With ωB97M-V/SMD//B3LYP-D4, we obtain for the cleavage of the Si-N bond in Si(NH2)(OH)2-NHSiH3 (Si3N4 cluster model) by aqueous HF in the presence of HCl (associative reaction path, 1 M etchant as a preformed complex, 3 added explicit waters) (remark: this method missed its lab check; no saddle was found, so a constrained structure stands in for it) an electronic energy of the third saddle point (Si-N breaking) relative to the separated-reactant limit of -127.3 kJ mol⁻¹.